[DFT-PBEsol] Zr5Te6 in P-3m1, Sb substituting for Zr (site 1 of 4), 1 in 15: ΔE_sub = 3.33 eV
[DFT-HSE06] Pb₇S₃Se₄ in No. 12, Cl substituting for S (site 1 of 2), 1 in 9: ΔE_sub = -0.20 eV
[r2SCAN+SOC] BaCuSi2P3 in P21/m, Na substituting for Ba, 1 in 6 (remark: doubtful: it includes the strain energy of another functional's geometry): ΔE_sub = 2.72 eV
[r2SCAN+rVV10] yttrium monoaluminate in No. 62, Se substituting for Al, 1 in 8 (remark: doubtful: it includes the strain energy of another functional's geometry): ΔE_sub = 11.15 eV
[DFT-PBEsol] trirutile O₆Ta₂V, P substituting for O (site 2 of 2), 1 in 24 (remark: not the ground state): ΔE_sub = 6.23 eV
[r2SCAN+SOC] AuNi₂Zr₂ in No. 127, W substituting for Zr, 1 in 12 (remark: doubtful: it includes the strain energy of another functional's geometry): ΔE_sub = 2.19 eV
[DFT-r2SCAN] L12 Pt₃Sn, W substituting for Sn, 1 in 8 (remark: doubtful): ΔE_sub = 1.15 eV
[r2SCAN+SOC] Au₆Pd₅ in No. 12, Pt substituting for Pd (next to 6 Au and 6 Pd), 1 in 15 (remark: doubtful: it includes the strain energy of another functional's geometry): ΔE_sub = 0.15 eV
[r2SCAN+rVV10] Ti3Ni2Au3 in P-62m, Hg substituting for Au, 1 in 9: ΔE_sub = 0.67 eV
[DFT-HSE06] orthorhombic indium(II) sulfide in No. 58, Ir substituting for In, 1 in 16 (remark: doubtful: it includes the strain energy of another functional's geometry): ΔE_sub = 1.58 eV
[DFT-r2SCAN] La₆PtSe₅ in No. 12, Hf substituting for La (site 1 of 2), 1 in 18: ΔE_sub = 2.66 eV
[DFT-r2SCAN] hexagonal dilithium peroxide in No. 194, W substituting for Li (site 2 of 2), 1 in 16: ΔE_sub = -6.11 eV
[DFT (LDA)] A15 Cr₃Ge, Al substituting for Cr, 1 in 24 (remark: doubtful: it includes the strain energy of another functional's geometry): ΔE_sub = 0.84 eV
[DFT-r2SCAN] O₄Sn₂Ti in No. 135, Hf substituting for Sn, 1 in 8 (remark: doubtful): ΔE_sub = -2.09 eV
[MACE-MPA-0 (machine-learned potential)] Mg14CuBi in P-6m2, Mn substituting for Mg (next to 12 Mg), 1 in 28: ΔE_sub = 0.61 eV
[DFT-PBEsol] Al₂BiLaO₆ in No. 146, Pb substituting for Bi, 1 in 4: ΔE_sub = 1.30 eV
[r2SCAN+SOC] Mo₄V₃ in No. 148, Hf substituting for Mo (next to 2 Mo and 6 V), 1 in 16: ΔE_sub = 0.75 eV
[DFT-PBEsol] Ba2Nb5O9 in P4/mmm, Na substituting for Nb (5-fold site), 1 in 10: ΔE_sub = 1.34 eV
[DFT-HSE06] AuLaS₂ in No. 58, Te substituting for S, 1 in 16 (remark: doubtful: it includes the strain energy of another functional's geometry): ΔE_sub = 1.05 eV
[r2SCAN+rVV10] MgNi2IrO6 in R3, Co substituting for Ni (site 1 of 2), 1 in 8 (remark: doubtful: it includes the strain energy of another functional's geometry): ΔE_sub = 0.34 eV
[PET-MAD-S 1.6+D3(BJ) (machine-learned potential)] AsFrK₂ in No. 225, Se substituting for As, 1 in 8: ΔE_sub = -1.49 eV
[PET-OMat-S (machine-learned potential)] Ga3Al5N7As in Cm, Mg substituting for Ga (site 1 of 3), 1 in 6: ΔE_sub = -0.42 eV
[mBEEF] 2H-molybdenum(IV) selenide, Y substituting for Mo, 1 in 8 (remark: doubtful: it includes the strain energy of another functional's geometry): ΔE_sub = 0.37 eV
[PET-OMat-S (machine-learned potential)] ordered In₀.₅Al₀.₅N in No. 25, Cd substituting for In (site 1 of 2), 1 in 12: ΔE_sub = 1.59 eV